Within LDA, a neutral Ta vacancy (site 3 of 3) in Ta3W3Mo (space group Cm) (28-atom cell) is found to have an average DOS within approximately ±0.4 eV of the Fermi level of 0.717 states/eV per atom.

A (100)-oriented surface of BeAg2SnS4 (space group I-4) (8.4 Å film) was studied in HSE06, where its nearest-neighbor distance averaged over all atoms equals 2.209 Å, its z_max − z_min of the slab's atomic positions equals 9.093 Å and its shortest interatomic distance equals 1.975 Å.

Within HSE06@PBE, cubic Li2S is found to have a theoretical maximum bandgap in the neighbourhood of the Fermi energy of 4.314 eV and a theoretical energy gap between occupied and unoccupied states of 4.314 eV.

Within PET-OMat-S (machine-learned potential), a (111)-oriented surface of Ba2Sr6Au (space group Fm-3m) (7.0 Å film) is found to have an E_surf of 0.19 J/m2.

Within LDA, Tl substituting for Sn in SnSb2Te4 (space group R-3m) (1 in 4) (remark: doubtful: it includes the strain energy of another functional's geometry) is found to have a ΔE_sub of 0.11 eV.

The neutral In self-interstitial in Sr2In (space group P31m) (27-atom cell) was studied in HSEsol, where its average DOS within approximately ±0.4 eV of the Fermi level equals 0.540 states/eV per atom.

Within HSE03+SOC, a (110)-oriented surface of SnGe3 (space group Imm2) (11.9 Å film, hydrogen-capped) is found to have a theoretical band gap Eg of 0.87 eV.

Within LDA, a neutral Mg vacancy (next to 3 In, 7 Mg and 3 Zn) in Mg3ZnIn (space group C2/m) (30-atom cell) is found to have an average DOS within approximately ±0.4 eV of the Fermi level of 0.377 states/eV per atom.